{"compound": "Pb(O2)Br2", "space_group": "C2/m", "method": "r2SCAN+rVV10", "mean atomic volume [A^3/atom]": 29}
{"compound": "Au3Ba2MgSb4", "space_group": "P-4m2, no. 115", "method": "r2SCAN+rVV10", "CIE 1976 lightness": 73, "CIELAB a*": -2, "colour coordinate b*": -1, "metric chroma C*_ab": 3}
{"compound": "Al4IrNiRu2", "space_group": "R-3m, no. 166", "method": "r²SCAN", "CIE 1976 lightness": 74, "CIELAB a*": -1, "colour coordinate b*": 2, "metric chroma C*_ab": 3}
{"compound": "Zr2VMnGe2", "space_group": "P-4m2", "method": "r²SCAN", "Mn–Ge nearest-neighbor distance [Å]": 2.61, "V–Ge nearest-neighbor distance [Å]": 2.61, "Zr–Ge nearest-neighbor distance [Å]": 2.78}
{"compound": "CuNiPt6", "space_group": "P4/mmm, no. 123", "method": "r²SCAN", "max. atomic-sphere spin moment m_s [μB]": 1.08}
{"compound": "Ge10Ni4Yb5", "space_group": "P4/mbm, no. 127", "method": "r²SCAN", "formation enthalpy [eV atom⁻¹]": -0.6}
{"compound": "Cl3FrNi", "space_group": "P6_3/mmc, no. 194", "method": "HSE06", "computed minimum vertical gap between the valence and conduction bands [eV]": 4.47, "bandgap calculated with spin–orbit coupling (SOC) [eV]": 4.43}
{"compound": "FeNbV", "space_group": "Imma, no. 74", "method": "r²SCAN", "formation enthalpy [eV atom⁻¹]": -0.1}
{"compound": "RuSb3Zr5", "space_group": "P6_3/mcm, no. 193", "method": "r²SCAN", "Zr–Ru nearest-neighbor distance [Å]": 2.65, "nearest-neighbour spacing d(Zr–Zr) [Å]": 2.94, "Zr–Sb nearest-neighbor distance [Å]": 3.01}
{"compound": "AlMnRb2Se4", "space_group": "Fddd, no. 70", "method": "r2SCAN+rVV10", "mean atomic volume [A^3/atom]": 30}
{"compound": "CeFrS2", "space_group": "P6_3/mmc, no. 194", "method": "r2SCAN+rVV10", "formation enthalpy [eV atom⁻¹]": -2.1}
{"compound": "Au3Sc4Sn", "space_group": "R-3m, no. 166", "method": "r²SCAN", "B_0 [GPa]": 88}
{"compound": "Y2AgBi4", "space_group": "P-4m2", "method": "r2SCAN+rVV10", "partial DOS of Y 4d states at E_F per eV and Y atom": 0.39, "partial DOS of Ag 4d states at E_F per eV and Ag atom": 0.076, "partial DOS of Bi 6s states at E_F per eV and Bi atom": 0.028, "partial DOS of Bi 6p states at E_F per eV and Bi atom": 0.50}
{"compound": "CaNb4Se8", "space_group": "C2/m, no. 12", "method": "r²SCAN", "net magnetization [Bohr magnetons per atom]": 0.0}
{"compound": "VCr3Mn2", "space_group": "Cm", "method": "r²SCAN", "Bader volume averaged over V sites [Å³]": 12.0, "Bader volume averaged over Cr sites [Å³]": 13.5, "Bader volume averaged over Mn sites [Å³]": 14.1}
{"compound": "Cu2HfSTe2", "space_group": "C2/m, no. 12", "method": "r²SCAN", "m*_h,b [m0]": 0.14, "m_h* (3° from c*) [m0]": 1.2, "m_h* (3° from a) [m0]": 2.3}
{"compound": "RbB3O5", "space_group": "P212121", "method": "r²SCAN", "electron density-of-states effective mass [m0]": 0.57, "N_c at 300 K [cm^-3]": 1.1e+19, "energy separation between the two lowest conduction bands [eV]": 1.06, "m_h* [m0]": 13, "hole density-of-states effective mass [m0]": 12, "N_v at 300 K [cm^-3]": 1e+21}
{"compound": "NaO4PdPt", "space_group": "Imma, no. 74", "method": "r²SCAN", "net magnetization [Bohr magnetons per atom]": 0.0}
{"compound": "CuMnSi2Zr", "space_group": "I-4m2, no. 119", "method": "r²SCAN", "electronic DOS at the Fermi energy [per eV per atom]": 0.29}
{"compound": "S5TlV3", "space_group": "C2/m, no. 12", "method": "r²SCAN", "net spin moment with SOC [μB per formula unit]": 2.00}
{"compound": "AgTe2Y", "space_group": "P-42_1m, no. 113", "method": "r2SCAN+rVV10", "Bader volume averaged over Ag sites [Å³]": 23.3, "Bader volume averaged over Y sites [Å³]": 16.1, "Bader volume averaged over Te sites [Å³]": 38.9}
{"compound": "Ba2Mn2TiSi2O9(PO4)", "space_group": "P-1", "method": "r2SCAN+U", "net magnetization [Bohr magnetons per atom]": 0.4}
{"compound": "PaS4U", "space_group": "I4_1/amd, no. 141", "method": "r²SCAN", "electronic DOS at the Fermi energy [per eV per atom]": 0.57}
{"compound": "Ta5W4Zn", "space_group": "P4/mmm, no. 123", "method": "r²SCAN", "average Ta Bader charge [e]": 0.72, "average W Bader charge [e]": -0.73, "average Zn Bader charge [e]": -0.67}
{"compound": "CuIn5Se8", "space_group": "P-42m, no. 111", "method": "r2SCAN+rVV10", "EFG V_zz (Cu) [×10²¹ V/m²]": -0.90, "EFG asymmetry parameter η at the Cu site": 0.00, "modulus of the copper nuclear quadrupole coupling e²Qq/h [MHz]": 4.81, "maximum copper nuclear quadrupole resonance (NQR) frequency [MHz]": 2.41}
{"compound": "EuGa3Mg", "space_group": "I-4m2, no. 119", "method": "r²SCAN", "mean ε2 over 800–2500 nm (interband only, no Drude term)": 34}
{"compound": "Ra4RhI4", "space_group": "C2/m", "method": "r2SCAN+rVV10", "EFG V_zz (Rh) [×10²¹ V/m²]": 8.73, "EFG asymmetry parameter η at the Rh site": 0.41}
{"compound": "CuS7SnY3", "space_group": "P6_3, no. 173", "method": "r²SCAN", "EFG V_zz (Sn) [×10²¹ V/m²]": -3.27, "EFG asymmetry parameter η at the Sn site": 0.00}
{"compound": "AuRhSr6", "space_group": "C2/m, no. 12", "method": "r2SCAN+rVV10", "EFG V_zz (Rh) [×10²¹ V/m²]": -0.60, "EFG asymmetry parameter η at the Rh site": 0.38}
{"compound": "Ni2SbSe2", "space_group": "P6_3/mmc, no. 194", "system": "Sb-121 Mossbauer data", "method": "r2SCAN+rVV10", "isomer shift (IS) at the Sb site relative to InSb [mm/s]": -0.04, "Sb quadrupole coupling constant [mm/s]": -7.36, "EFG V_zz (Sb) [×10²¹ V/m²]": 16.8, "EFG asymmetry parameter η at the Sb site": 0.00}
{"compound": "MnTiO3", "space_group": "R3c", "method": "r2SCAN+U", "Pugh's ductility index (B/G)": 2.28, "speed of longitudinal sound waves [km/s]": 7.66, "S-wave velocity V_S [km/s]": 4.03, "mean sound velocity v_m [km/s]": 4.51, "Debye temperature [K]": 608, "minimum phonon thermal conductivity [W m⁻¹ K⁻¹]": 1.8}
{"compound": "CaLa2Te4Y", "space_group": "P2/m, no. 10", "method": "r2SCAN+rVV10", "mean ε2 over 800–2500 nm (interband only, no Drude term)": 4.3}